DFT results

YGaO3 (R3c) by DFT-LDA => bulk modulus K 161 GPa
AlInGa4As6 (Cm) by DFT (PBEsol) => bulk modulus K 67 GPa